According to r2SCAN+rVV10, SrLa3Te4(201) surface in Cmmm (top layer SrLa3Te4, then SrLa3Te4) has a work function Φ of 2.80 eV.
At the r2SCAN+rVV10 level, 2H-molybdenum diselenide in P63/mmc shows a dNN(Mo–Se) of 2.53 Å.
At the RPA+ on r2SCAN's orbitals level, ruthenium interstitial migration in C (carbon) (diamond-cubic, neutral charge state, unpaired electrons: 2) (remark: If the spin changes on the way, to 0 unpaired electrons, the barrier in r2SCAN could be as low as 4.01 eV; If the spin changes on the way, to 0 unpaired electrons, the barrier in HSE06 could be as low as 3.85 eV; The program warned of lost_moment) shows a 3D migration barrier of 4.32 eV.
According to r2SCAN with HSE06 band edges, Zr on Y's site in YAgMgF6 in P42nm has a ZPL position for hole capture by a center of charge 0 of 3.92 eV, a relaxation energy for hole capture in charge state 0 of 1.61 eV, an average vibrational quantum for hole capture by a center of charge 0 of 44 meV, a HR factor S, lower limit (h⁺ capture, charge state 0) of 36.6, a classical nonradiative hole-trapping barrier (defect charge 0 before capture) of 0.84 eV and a PL peak position for radiative hole capture by the 0 charge state of 2.32 eV.
At the r2SCAN level, the (101) surface of HoCo2Si2 in I4/mmm (ending in Ho over Co and, on the other side, ending in Co over Si) shows a mean surface excess energy per unit area of 2.41 J m-2 and a mean direction-averaged surface stress (tensile positive) of 0.9 N/m.
At the r2SCAN level, ZrMn4Al8(110) surface in I4/mmm (top layer 2 Mn, then 2 Al) shows a work function Φ of 4.11 eV.
According to r2SCAN, CeCoGa(100) surface in C2/m (top layer Ga, then Ce) has a mean in-plane tensile surface stress of 2.1 N/m.
According to r2SCAN with HSE06 band edges, chlorine incorporated on the oxygen sublattice in monoclinic Bi2Te2O5(TeO3)2 (site 4e at 0.06 0.65 0.34, in the growth that favours it most) (remark: further charges may be stable) has a formation energy E_f of the defect with charge +1 for a Fermi level at the top of the valence band of -1.00 eV.